{"formula": "rhombohedral scandium(III) selenide", "sg": "No. 148", "xc": "r²SCAN-L", "mean atomic volume [Å³/atom]": 25}
{"formula": "monoclinic potassium dichloroiodate(I)", "sg": "No. 15", "xc": "r²SCAN+D4", "E_f [eV/atom]": -1.3}
{"formula": "trigonal TiPtS3Te", "sg": "No. 156", "xc": "r²SCAN+D3(BJ)", "computed E_g [eV]": 0.0}
{"formula": "cubic MgY3O", "sg": "No. 221", "xc": "MACE-MPA-0 (machine-learned potential)", "polycrystalline shear modulus in the Voigt-Reuss-Hill approximation [GPa]": 41.85, "VRH-averaged elastic modulus E [GPa]": 105.4, "c11 [GPa]": 112.3, "c12 [GPa]": 52.99, "c44 [GPa]": 52.69, "polycrystalline Poisson's ratio ν (Hill average)": 0.259}